- AgYS2O8 (space group C2/m), on the lattice of AgInS2O8: HSE06 calculated E_g^dir 5.696 eV, median energy of optical excitations 13.63 eV
- Mn3Fe4Co (space group P2/m), at 15 GPa: PBEsol calculated E_gap 0.00 eV
- D019 Fe₃Ga (space group No. 194), ε_[0001] = -2%, uniaxial: PBEsol strain energy 3.904 meV atom⁻¹, stress along the uniaxial loading direction (positive for tension) -5.348 GPa
- AgLiO₄Sr₂ (space group No. 123): HSE06 volume 13.9 A^3/atom